Crystal & Space group & Method & Remark & ΔHf [eV per atom] \\
\hline
AuCoIn & Imma & rVV10 & doubtful: it includes the strain energy of another functional's geometry & 0.12 \\
Bi₄Ga₂In₅P₃ & R3m & GGA-PBEsol & - & 0.06 \\
Al₂NbTi₃ & P3̄m1 & RPA@r²SCAN & - & -0.32 \\
Si₂TiZr & Pmc2₁ & r2SCAN meta-GGA & - & -0.85 \\
TaAu3 & Pmmn & PET-OMat-S (machine-learned potential) & - & -0.04 \\
BaClO & C2/m & rVV10 & - & -2.42 \\
La2NiGa & Amm2 & OFR2 & - & -0.45 \\
CHfNb & R3m & SOGGA & - & -0.61 \\
CN₂Nb₃ & Amm2 & optB88-vdW & doubtful: it includes the strain energy of another functional's geometry & -0.91 \\
LaLiS₂ & R3m & r2SCAN meta-GGA & - & -2.02 \\
Zn3HgS4 & Cmmm & r2SCAN meta-GGA & - & -0.50 \\
Li2SnGeSe3S & Cm & r2SCAN meta-GGA & - & -0.81 \\